{"compound": "(1,3-cyclohexadiene)(methylcyclopentadienyl)iridium adsorbed on Ir(111), with a quarter layer of O in fcc hollows (2×2)", "system": "not dissociated, surface concentration 0.98E14 cm-2", "method": "r2SCAN+rVV10", "remark": "not checked against measurements; partly dissociated, with a bond stretched by over 18%; a bond of the surface opens", "E_slab+ads − E_slab − E_ads,free [eV]": -2.20}
{"compound": "Co(CO)3(NO) adsorbed on the clean m-ZrO2(-111) surface", "system": "not dissociated, surface concentration 0.75E14 cm-2", "method": "RPBE-D3//r2SCAN+rVV10", "remark": "not checked against measurements", "E_slab+ads − E_slab − E_ads,free [eV]": -0.57}